Simulation summary

[HISS+SOC] CsIn4Br5 (space group I4/m), on the lattice of CsIn4I5: theoretical band gap = 3.19 eV
[r2SCAN meta-GGA] calcium indium oxide CaIn2O4 (space group Cmcm), +1% biaxial strain in the (100) plane: volume = 12.8 Å³/atom
[r²SCAN+D3(BJ)-ATM] barium strontium copper oxide Ba2SrCu3O6 (space group C2/m): formation energy = -1.86 eV/atom
[HSE06+D3] CaMgAsI (space group R-3m): volume = 29.6 Å³/atom
[PBEsol+SOC] intermetallic Ni2CuIn (space group P4/mmm): density of states within about 0.4 eV of the Fermi level = 0.498 states/eV per atom
[GGA-PBEsol] TaNb3Mo4 (space group Pmmm), +1.6% uniaxial strain along [010]: density of states within about 0.2 eV of the Fermi level = 0.605 states/eV per atom, energy relative to the unstrained cell = 3.205 meV/atom, uniaxial stress, positive in tension = 3.469 GPa
[GGA-PBEsol] AlB2-type WB2 (space group P6/mmm): density of states within about 0.2 eV of the Fermi level = 0.455 states/eV per atom, mean Fermi velocity = 7.305 10⁵ m/s
[DFT-LDA] ordered ScOI0.5Br0.5 (space group C2/m) (remark: doubtful: it includes the strain energy of another functional's geometry): energy of mixing from ScOI and ScOBr in the C2/m structure = 14.56 meV/atom